Computed values

DFT-r2SCAN gives PbY2O2 (I4/mmm) a density of 6.71 g/cc, a formation energy ΔEcp relative to the most competing phases of -27 meV atom⁻¹, a cohesion energy of 6.15 eV/atom and a density of states at the Fermi level of 0.24 per eV per atom.